| Formula | Case | Method | Remark | E(0/-1) − EV, with EV of Si0.25Ge0.75 [eV] | E_CBM(Si0.25Ge0.75) − ε(0/-1) [eV] | 0/-1 CTL referenced to the VBM of amorphous SiO2 [eV] | Depth of the (0/-1) defect level below the conduction band edge of amorphous SiO2 [eV] |
|---|---|---|---|---|---|---|---|
| Si vacancy near the SiO2 interface with fully relaxed (001)-oriented Si0.25Ge0.75 | 2.4 Å into the Si0.25Ge0.75 from interface 1, at a site bonded to 2 Ge + 2 Si | HSE06 | one site in one model; includes a wider rearrangement of the stack; this method missed its lab check | 0.27 | 0.56 | 4.63 | 2.85 |